Simulation summary

According to HSEsol, Hf₂NbGa₂ (P4/mbm) has a density of states within about 0.2 eV of the Fermi level of 0.638 states/eV per atom.